Calculated properties

Within PBE0-D3(BJ), the gas-phase reaction Al(CH3CH(CH2)CH3)2I → AlH(CH3CH(CH2)CH3)I + CH3C(CH2)CH3 (remark: the same calculation in ωB97M-V missed its lab check) is found to have a reaction enthalpy at 298 K of 121.3 kJ/mol and a reaction entropy at 298 K and 1 bar of 183 J/(mol K).
a-InGaZnO (In:Ga:Zn = 5:1:6) with one O atom replaced by N was studied in DD-PBE0 (remark: a learned potential made the glass; not checked against measurements, and a related check on crystals missed), where its standard deviation over sites of the transition level (+1/-1) equals 0.31 eV and its standard deviation over sites of the transition level above valence band (+1/-1) equals 0.31 eV.
Within HSE06-D3(BJ)//r2SCAN+rVV10, the reaction CBr4(g) → CBr3* + Br* (dissociative adsorption; CBr3 goes to the As atom and Br to the Ga atom) at the two atoms of one dimer (bare Ga and bare As) on clean GaAs(001)-c(4×4)α (the dimer is the middle one of its block, 1.28 nm² cell) (remark: not checked against measurements) is found to have an adsorption energy before reaction (negative if bound) of -0.99 eV and a reaction energy (from the separated reactants to the product) of -2.41 eV.
Within ωB97M-V/SMD//B3LYP-D4 with no outer waters, aqueous [WO(O2)(OH)2(H2O)2] (distorted pentagonal bipyramidal, singlet, ligand bound by 2 O; ligand, in any protonation state: peroxide) is found to have a HOMO energy of -9.914 eV, a LUMO energy (may be a diffuse state) of 0.534 eV, a continuum solvation energy of -153.6 kJ/mol and a dipole moment of 12.68 D.
Within DFT (r2SCAN), m-ZrO2 (space group P21/c) with substitutional Y at 6.25% of cation sites and F at 3.12% of anion sites (stress-free, Zr30Y2O62F2 SQS supercell, one configuration) (remark: not checked against measurements) is found to have a mean optical permittivity of 4.73.
the gas-phase reaction [Sc(OiPr)3]2 → 2 Sc(OiPr)3 was studied in ωB97M-V//PBE0-D3(BJ) (remark: not checked against measurements), where its dissociation enthalpy at 298 K equals 286.8 kJ/mol, its Gibbs energy of reaction at 298 K and 1 bar equals 209 kJ/mol, its Gibbs energy of reaction at 500 K and 1 bar equals 154 kJ/mol and its Gibbs energy of reaction at 700 K and 1 bar equals 99 kJ/mol.
Within scalar-relativistic r2SCAN, an isolated pair of neutral Sc and Tc atoms (lowest electronic state found, positive if the Tc end is positive) is found to have a dipole moment (0.25 Å apart) of 1.78 D, a dipole moment (0.3 Å apart) of 1.10 D, a dipole moment (0.35 Å apart) of -0.90 D, a dipole moment (0.4 Å apart) of -1.77 D, a dipole moment (0.45 Å apart) of -3.53 D and a dipole moment (0.5 Å apart) of -4.84 D.
Within hybrid DFT (HSE06), polar orthorhombic (Pca21) ZrO2 with In on 12.5% of the cation sites and compensating vacancies on 3.12% of the O sites (stress-free, one quasi-random Zr28In4O62 cell, single domain, axis 1 the long one and 3 along the polarization as counted from fluorite) (remark: not checked against measurements) is found to have an elastic constant C44 of 76 GPa, an elastic constant C55 of 52 GPa and an elastic constant C66 of 91 GPa.
Within a collision-limit estimate on r2SCAN-D4//PBE0-D3(BJ) with Lindemann falloff, the gas-phase reaction cyclo[CH(SiCl3)CHCHCHCH] → cyclo[C(SiCl3)CHCHCHCH] + H (remark: not checked against measurements) is found to have a log10 of an upper bound on the rate constant in s⁻¹ (300 °C, in 100 Pa of N2) of -12.5.
An O atom (bonded to 3 Ga; 1.99 Å from the defect) at interstitial H (charge -1; as a hydroxyl; nearest metals Ga at 2.3 Å, Ga at 2.4 Å, Ga at 2.4 Å, Ga at 2.9 Å and Ga at 3.0 Å) in amorphous Ga-Zn-O with Ga:Zn = 5:1 was studied in DFT (r2SCAN) (remark: such values missed their lab check; a learned potential made the glass; metals trap two of the electrons, and in HSE06 such forms are almost never as stable as charge +1), where its quadrupole coupling C_Q of ¹⁷O equals 5.34 MHz and its field-gradient asymmetry η equals 0.27.
Within r2SCAN+rVV10, TiO2 in its rutile form (Imma phase under +1% (110) epitaxial strain) (remark: not checked against measurements; its symmetry isn't settled) is found to have a share of O in the valence band edge of 0.98 and a share of Ti in the conduction band edge of 0.96.
Within HSE06 ΔSCF on r2SCAN geometries, an O atom (neighbours In at 2.16 Å (which has 5 O), In at 2.17 Å (6 O), In at 2.20 Å (6 O), In at 2.26 Å (6 O)) in a-In–Ga–Zn–O with cation ratio In:Ga:Zn = 4:2:3 (pristine, quenched model 2) (remark: not checked against measurements; a learned potential made the glass) is found to have a core-level O 1s binding-energy shift (relative to its element's mean in the defect-free film) of -0.57 eV.